Computed values

## WMo3 in R-3m, (02-21) surface, ending in WMo3 over WMo3
r2SCAN results
work function: 4.63 eV

## monoclinic Ag3CrF7 in Cm, (100) facet, terminated by 2 F over F
r2SCAN results
work function: 7.19 eV

## orthorhombic Y2Ni2Sn in Immm, (011) facet, terminated by a half layer of Sn over YNi
r2SCAN results
work function: 4.19 eV

## C16 Zr2Fe, (101) facet, terminated by Zr over Fe
r2SCAN results
work function: 3.57 eV

## DyCuGe in P63mc, (0001) surface, ending in Cu over Ge
r2SCAN results
work function: 5.02 eV

## tetragonal YbPd2Si2 in I4/mmm, (001) facet, terminated by a half layer of Si over Yb
r2SCAN results
work function: 4.21 eV

## orthorhombic Eu2AuGe3 in Fmmm, (010) facet, terminated by 2 Eu over AuGe3
r2SCAN results
work function: 2.96 eV

## BaSrAg2 in Amm2, (011) surface, ending in half a plane of Sr over Ba
r2SCAN results
work function: 2.48 eV